Computed values

optPBE-vdW run on cubic Ag₃Ga (Pm3̄m) finished: elastic stiffness c44 = 30.19 GPa, Voigt-Reuss-Hill Poisson ratio ν_VRH = 0.394, polycrystalline longitudinal sound velocity = 3.326 km/s, transverse acoustic velocity v_T in polycrystalline form = 1.392 km/s, elastic-constant Debye temperature T_D = 179.4 K
PET-MAD-S 1.6 (machine-learned potential) run on tetragonal Pd₂B (I4/mcm) finished: ΔE_f = -0.11 eV per atom